DFT results

Substitutional magnesium on the silver site in Ag2MoPd9 [P4/mmm, No. 123] (sublattice concentration 1/4) was studied in r²SCAN, where its lattice constant a equals 3.926 Å, its lattice constant c equals 11.86 Å, its mean distance from the doped site to its 12 nearest neighbours equals 2.800 Å and its change in volume per atom equals -0.282 %.
Substitutional lead on the barium site (site 2 of 2) in Ba2BiNbO6 [C2/c, No. 15] (sublattice concentration 1/8) was studied in r²SCAN (remark: doubtful: it includes the strain energy of another functional's geometry), where its substitution energy equals 4.16 eV.
Within HISS, the (001) surface of Ca2PN3 [Cmce] (11.2 Å film) is found to have an electron affinity of 1.18 eV.
Within r²SCAN, Ge4Hf2Mo3 (1 0 0) [P2_1/c, No. 14] (t_film = 12.8 Å) is found to have a surface energy of 1.63 J/m².
Within r²SCAN, substitutional silver on the nickel site in L10 CuNi (sublattice concentration 1/16) is found to have a density of states within about 0.4 eV of the Fermi level of 1.335 states/eV per atom.
Within PBEsol, a (10-11) thin film of Co2Ni2Pd (~9 Å thick, indexed on the ordered crystal's axes) is found to have a density of states within about 0.2 eV of the Fermi level of 1.329 states/eV per atom, a spin polarisation near the Fermi level of -70.07 % and a largest spin moment on one atom of 1.906 μB.
Co5MoPtTa [Amm2, No. 38] was studied in r²SCAN (remark: doubtful: it includes the strain energy of another functional's geometry), where its formation energy equals -0.08 eV per atom.
Within PBEsol, substitutional palladium on the cobalt site in CsCl-type CoGa (sublattice concentration 1/16) is found to have a substitution energy of -0.04 eV.